When the recoil ejection of Br from the surface of bromine-modified reconstructed m-HfO2(001), with O replaced by 2 Br (2.8 per 100 Å²) (kick along the outward normal to the Br atom, which has 1 Br-Hf bond to the surface and is outermost, 1.06 nm² cell at 0 K, one trajectory after a recoil of 5.589 eV) is calculated with r2SCAN molecular dynamics (remark: the fragment may still share charge with the slab where its flight was stopped), the restoring force on Br at 15.37 fs is 2.33 eV/Å, the restoring force on Br at 32.37 fs is 2.01 eV/Å, the restoring force on Br at 50.37 fs is 1.61 eV/Å, the restoring force on Br at 71.37 fs is 1.22 eV/Å, the restoring force on Br at 95.37 fs is 0.92 eV/Å and the restoring force on Br at 122.37 fs is 0.48 eV/Å.